DFT results

CuBr(110) surface, reaction Cu* + Br* + Hhfac(g) → Cu(hfac)* + HBr(g) at a top Cu atom (originally bonded to 3 Br), 1.78 nm² supercell | rev-vdW-DF2//r2SCAN+rVV10 (remark: not checked against measurements; a state may be metastable; the whole slab distorted, so it may not be the real surface) | reaction energy of the ligand's uptake: 0.95 eV